DFT results

At the DFT-HSE06 level, a (100)-oriented surface of Y2Pt2In intermetallic [P4/mbm, No. 127] (3.8 Å slab) shows an electron work function of 2.75 eV.
At the DFT-r2SCAN level, the (101) surface of LaCr2P2 [I4/mmm] (7.1 Å film) (remark: doubtful) shows an electron work function of 4.11 eV.
At the r²SCAN+D4 level, a (001)-oriented surface of Sr5Ca2 intermetallic [C2/m, No. 12] (9.1 Å slab) shows an electron work function of 2.50 eV.
According to DFT-HSE06, a (100)-oriented surface of neptunium [P4/nmm, No. 129] (11.4 Å slab) has an electron work function of 3.61 eV.
According to MS1, a 2D slab of NbMoS2Se2 [C2/m, No. 12] (1L nanosheet) (remark: doubtful) has an electron work function of 5.74 eV.
At the DFT-HSE06 level, a (001)-oriented surface of barium silver arsenide BaAg4As2 [P42/mnm, No. 136] (10.7 Å slab) shows an electron work function of 3.99 eV.
At the DFT (LDA) level, a (101)-oriented surface of YIn6 intermetallic [P4/nbm, No. 125] (7.7 Å slab) shows an electron work function of 4.37 eV.
At the mBEEF level, a (110)-oriented film of Co4Ni intermetallic (t_film ≈ 8 Å, surface ∥ parent {210}_cubic, outermost Co → Ru) shows an electron work function of 4.26 eV.
At the DFT-PBEsol level, a (100)-oriented surface of LaPdZnGa2 intermetallic [I-4m2, No. 119] (6.5 Å slab) shows an electron work function of 3.71 eV.
At the r²SCAN+D3(BJ)+SOC level, a (110)-oriented surface of Y5Ag intermetallic [P4/mmm, No. 123] (10.0 Å slab) shows an electron work function of 2.82 eV.
At the DFT (LDA) level, a (100)-oriented surface of Sc2NiIn2Sn4 intermetallic [Cmmm, No. 65] (8.5 Å slab) shows an electron work function of 4.19 eV.
At the r²SCAN+rVV10 level, the (11-20) surface of FeCoNi2 [P-3m1] (4.9 Å film) shows an electron work function of 4.45 eV.
According to DFT-r2SCAN, a (11-20)-oriented surface of lanthanum rhodium arsenide La2RhAs2 [P63/mmc, No. 194] (6.4 Å slab) has an electron work function of 3.50 eV.
According to DFT-r2SCAN, the (010) surface of Ag2GeTe3 [Imm2] (13.1 Å film) has an electron work function of 4.98 eV.
At the r²SCAN+SOC level, the (11-20) surface of Sc2Zr3Zn2 [R3m] (11.9 Å film) shows an electron work function of 3.81 eV.
According to DFT-r2SCAN, a (11-20)-oriented surface of AuSnBi intermetallic [P3m1, No. 156] (10.5 Å slab) has an electron work function of 4.22 eV.